* Al4Au3Ru (P4/mmm): DFT-HSE06 heat of formation -0.41 eV atom⁻¹
* Ga6As3P2Sb (Cm), uniaxial [001] strain of +1%: DFT-HSE06 calculated min. direct gap 1.017 eV, median photon energy of the optical transitions 3.945 eV
* Sn4Ag2Au (C2/m), (001) in-plane biaxial strain of -3%: DFT-r2SCAN calculated band gap Eg 0.00 eV
* Ga5InTe3Se3 (Cm), P = 1.5 GPa: HSE06+D3(BJ) calculated min. direct gap 1.551 eV
* In2MgS3 (P-3m1), in the MgY2S3 lattice: DFT-PBEsol mean nearest-neighbour distance 2.659 angstrom, ⟨d⟩ from the In site to its 6 NNs 2.745 angstrom
* Bi2Sn3Se3Te3 (C2/m), (010) in-plane biaxial strain of +1%: DFT-HSE06 DOS near EF (about ±0.4 eV) 0.207 states/eV per atom
* Sr2CdZnO2S2 (P3m1): rVV10 incompressibility 64 GPa
* Sr4N4ClF (C2), in the Ba4N4ClF lattice: DFT-PBEsol DOS near EF (about ±0.2 eV) 0.465 states/eV per atom
* Sc2AgCuS3Te (Cm), in the CuAgAl2S3Te lattice: rMS-RPBEl calculated band gap Eg 0.90 eV
* Cs2LiVI6 (P-3m1), +1% uniaxial strain along [0001]: SevenNet-0 (machine-learned potential) E_strain 0.192 meV/atom, applied uniaxial stress (σ > 0 for tension) 0.188 GPa
* Ge4Si3C (R3m), (11-20) in-plane biaxial strain of +3%: DFT-PBEsol V/N 19.7 A^3/atom
* Mo3GaC2 (P63/mmc): GAM V/N 12.2 A^3/atom
* GeSe2 (P6_3/mmc): r2SCAN+rVV10 V/N 21.5 A^3/atom
* In2ScKBr6 (R3), P = 3 GPa: evGW@r2SCAN calculated band gap Eg 4.99 eV
* NbTa3K4O12 (Im-3m), (111) in-plane biaxial strain of +1%: DFT-r2SCAN calculated min. direct gap 2.351 eV
* Sn2IrNiSr (P4/nmm): PET-OMat-S (machine-learned potential) V/N 22.2 A^3/atom